DFT results

With r2SCAN+D3(BJ), we obtain for a freestanding sheet of monoclinic Pd<sub>3</sub>NiSe<sub>8</sub> [C2/m, #12] (1-layer-thick film) an ionisation energy of 5.54 eV.

Calculations on the (110) tetragonal CdSn<sub>4</sub>Te<sub>5</sub> surface [I4/mmm, #139] (9.4 Å slab) with HSE06 hybrid DFT yield an ionisation energy of 4.16 eV.

With AM05, we obtain for the (001) surface of Cs5AuBr4 [I4/mmm] (18.0 Å film) an ionisation energy of 4.39 eV.

With r2SCAN+SOC, we obtain for the (110) surface of GeSiC [I41md] (14.2 Å film) an ionisation energy of 5.21 eV.